DFT results

crystal & space group & system & functional & remark & result \\
\hline
tetragonal AlCoTi & I4mm, tetragonal & Nb atom occupying a Ti lattice site, site fraction 1/9 & HSE06 & doubtful: it includes the strain energy of another functional's geometry & ΔE_sub 0.24 eV \\
SrCaMgAsSb & Cmc21 & - & revTPSS & - & computed VBM–CBM gap 1.03 eV \\
cubic Ni2Mg & Fd-3m, cubic & Ag atom occupying a Ni lattice site, site fraction 1/16 & r2SCAN & - & near-Fermi-level density of states (DOS, window half-width ≈ 0.4 eV) 0.858 states/eV per atom \\
Co3NiCu3 & R3m & Mn substituting for Co (site 3 of 3), 16.7% Mn & LDA & - & near-Fermi-level density of states (DOS, window half-width ≈ 0.4 eV) 1.062 states/eV per atom; spin polarization ratio near the Fermi energy -42.39 %; total magnetic moment per cell 9.627 μ_B; maximum site-projected spin moment 1.485 μ_B \\
tetragonal Zn2Ag2Ca & I4/mmm, tetragonal & - & r2SCAN & - & near-Fermi-level density of states (DOS, window half-width ≈ 0.4 eV) 0.410 states/eV per atom \\
tetragonal Ga8PdMg2 & P4/mmm, tetragonal & neutral Mg vacancy defect, 33-atom supercell, referenced to the pure elements & MACE-MPA-0 (machine-learned potential) & - & defect formation enthalpy ΔHf 0.40 eV \\
2H-CuScO2 & - & Fe atom occupying a Sc lattice site, site fraction 1/8 & HSE06 & - & a-axis length 3.201 Å; lattice constant c 11.37 Å; avg. dopant–NN distance (6 neighbors) 2.061 Å; ΔV/V (per-atom volumes) -1.283 % \\
monoclinic Zn2CdMg3Se6 & Cm, monoclinic & - & r2SCAN & - & computed width of the largest electronic gap close to EF 2.076 eV; computed energy of the lowest unoccupied state relative to the highest occupied state 2.076 eV \\
tetragonal ordered Sr0.5Ca2.5Mg2 & P4/mmm, tetragonal & - & SevenNet-l3i5 (machine-learned potential) & - & ΔHf -0.05 eV per atom \\
tetragonal SnPb4S5 (110) & I4/m, tetragonal & 13.1-Å-thick slab & HSE06 & - & average nearest-neighbor distance 2.673 Å; height difference between the highest and lowest nuclei in the film 11.81 Å; shortest interatomic distance 2.599 Å \\
tetragonal RhMnSrGe2 (100) & I-4m2, tetragonal & 8.2-Å-thick slab & HSE06 & doubtful: it includes the strain energy of another functional's geometry & γ_surf 1.10 J/m² \\
trigonal VMnInF6 & P312, trigonal & neutral F vacancy defect, 27 atoms/cell & r2SCAN & - & computed width of the largest electronic gap close to EF 1.053 eV; computed energy of the lowest unoccupied state relative to the highest occupied state 0.000 eV \\
Y3PTe2 & P-3m1 & (10-10) surface, 3.6 Å film & PBEsol & doubtful & near-Fermi-level density of states (DOS, window half-width ≈ 0.2 eV) 0.773 states/eV per atom \\
hexagonal NbWS4 & P-6m2, hexagonal & neutral W vacancy defect, 24-atom supercell, referenced to the pure elements & r²SCAN+D3(BJ) & - & defect formation enthalpy ΔHf 6.41 eV \\
orthorhombic GaSF & Pnnm, orthorhombic & Sb atom occupying a S lattice site, site fraction 1/8 & r²SCAN+D3(BJ) & doubtful & computed width of the largest electronic gap close to EF 1.184 eV \\
orthorhombic Ag5Pd (100) & Cmmm, orthorhombic & 6.1-Å-thick slab & r²SCAN+SOC & doubtful: it includes the strain energy of another functional's geometry & γ_surf 1.14 J/m² \\
monoclinic FeNb3Ta2 & Cm, monoclinic & - & PET-OMat-S (machine-learned potential) & - & GH 39.55 GPa; Young's modulus (Voigt–Reuss–Hill average) 110.9 GPa; Γ-point frequency of the computational cell's topmost phonon branch 223.0 cm^-1; energy of mixing ΔE_mix (reference states: Ta5Fe and Nb5Fe, both in space group C2/m) 11.92 meV per atom; ν_VRH 0.402; longitudinal sound speed in the polycrystalline material 4.613 km/s \\
SrBe2PAs & I4mm & - & TASK & - & me* 0.28 m_e \\
hexagonal Sn2Ga3PtY3 & P-62m, hexagonal & - & MACE-MPA-0 (machine-learned potential) & - & min. optical phonon freq. at Γ (imag. as negative) 49.98 cm^-1 \\
α-tungstic oxide & P4/nmm, tetragonal & vanadium atom occupying a W lattice site, site fraction 1/8 & r²SCAN+rVV10 & doubtful: the moment doesn't fit the electron count, so bands are partly filled on this k-mesh & total magnetic moment per cell 0.799 μ_B; maximum site-projected spin moment 0.090 μ_B \\
tetragonal WZrO4 & I4_1/amd, tetragonal & neutral interstitial Ne atom, 24 atoms/cell & r2SCAN & - & greatest distance moved by any host atom 0.086 Å \\
orthorhombic ordered CdS0.5Se0.5 & Pmm2, orthorhombic & neutral Se vacancy defect (site 1 of 3), 32 atoms/cell & r2SCAN & - & average displacement of first-nearest-neighbor atoms away from the defect site -0.306 Å; greatest distance moved by any host atom 0.826 Å \\
monoclinic Bi2Si2O7 & C2/m, monoclinic & - & BEEF-vdW & - & ΔHf -2.16 eV per atom \\
KNaCa2Br6 & R3 & - & r2SCAN & - & mean atomic volume 33.2 Å3/atom \\
Co3N & P6322 & As substituting for N, 25% As & optB86b-vdW & - & near-Fermi-level density of states (DOS, window half-width ≈ 0.4 eV) 1.294 states/eV per atom; spin polarization ratio near the Fermi energy -42.82 %; total magnetic moment per cell 10.22 μ_B; maximum site-projected spin moment 1.238 μ_B \\
monoclinic ordered LiBr0.5I0.5 & Cm, monoclinic & Cl atom occupying a Br lattice site (site 1 of 2), site fraction 1/12 & PBE0 & - & computed width of the largest electronic gap close to EF 5.976 eV; computed energy of the lowest unoccupied state relative to the highest occupied state 5.976 eV \\
tetragonal CuAgCs2Br6 & I4/mmm, tetragonal & - & r²SCAN0 & - & computed width of the largest electronic gap close to EF 2.995 eV \\
monoclinic Co7Nb2 (001) & C2/m, monoclinic & 17.5-Å-thick slab & BEEF-vdW & - & near-Fermi-level density of states (DOS, window half-width ≈ 0.2 eV) 1.365 states/eV per atom; spin polarization ratio near the Fermi energy -48.58 %; maximum site-projected spin moment 1.469 μ_B \\
CoPtCu4 & P-3m1 & (10-10) surface, 9.0 Å film & HSE12s & doubtful: it includes the strain energy of another functional's geometry & γ_surf 1.53 J/m² \\
In2Ga2P3As & Fmm2 & Sn substituting for Ga, 1 in 8 & r2SCAN & doubtful & ΔE_sub 1.59 eV \\
B2 IrAl & Pm-3m & - & SCAN & - & near-Fermi-level density of states (DOS, window half-width ≈ 0.4 eV) 0.310 states/eV per atom \\
CaY2HfP4 & P2/m & neutral Hf-on-Y antisite (site 1 of 2), 32-atom cell & r2SCAN & - & near-Fermi-level density of states (DOS, window half-width ≈ 0.4 eV) 0.132 states/eV per atom \\